Q: What does r2SCAN molecular dynamics give for the recoil ejection of H from the surface of H/W(110) at a coverage of 7.1 atoms/nm² (kick along the outward normal to the H atom, which has 3 H-W bonds to the surface and is outermost, 0.85 nm² cell at 0 K, one trajectory after a recoil of 3.254 eV)?
A: The greatest force pulling the H back is 2.10 eV/Å, the rise of the H at the greatest force is 0.89 Å, the angle of its flight from the normal (as the H comes clear) is 22 degrees, the kinetic energy of its lateral motion (as the H comes clear) is 0.02 eV, the kinetic energy of the slab (as the H comes clear) is 0.01 eV and the largest displacement in the slab (as the H comes clear) is 0.05 Å.

Task: estimate the r2SCAN molecular dynamics result for the recoil ejection of H from the surface of HF-modified Si(100) (6.8 HF nm⁻² added to the bare p(2×2) buckled-dimer surface) (kick along the outward normal to the H atom, which has 1 H-Si bond to the surface and lies 1.88 Å below the highest atom, 1.18 nm² cell at 0 K, one trajectory after a recoil of 3.729 eV).
Answer: greatest force pulling the H back 3.05 eV/Å, rise of the H at the greatest force 0.53 Å, angle of its flight from the normal (as the H comes clear) 13 degrees, kinetic energy of its lateral motion (as the H comes clear) 0.01 eV, kinetic energy of the slab (as the H comes clear) 0.04 eV and largest displacement in the slab (as the H comes clear) 0.08 Å

Q: What does r2SCAN molecular dynamics give for the recoil ejection of H from the surface of H/Cu(111) at a coverage of 9.1 atoms/nm² (kick along the outward normal to the H atom, which has 3 H-Cu bonds to the surface and is outermost, 0.66 nm² cell at 0 K, one trajectory after a recoil of 2.72 eV)?
A: The greatest force pulling the H back is 1.99 eV/Å, the rise of the H at the greatest force is 0.89 Å, the angle of its flight from the normal (as the H comes clear) is 4 degrees, the kinetic energy of its lateral motion (as the H comes clear) is 0.00 eV, the kinetic energy of the slab (as the H comes clear) is 0.01 eV and the largest displacement in the slab (as the H comes clear) is 0.03 Å.